Simulation summary

Within PBEsol, CoNi2Si6 (space group C2/m) (remark: doubtful: it relaxed to a cell whose proportions differ from the given one's by over 8%) is found to have an atomic volume of 12.7 Å^3/atom. An Au substitutional on Ag in LaRhAgGa2 (space group Cmme, no. 67) (1 out of 6) was studied in OFR2 (remark: doubtful: it includes the strain energy of another functional's geometry), where its substitution energy E_sub equals -0.91 eV.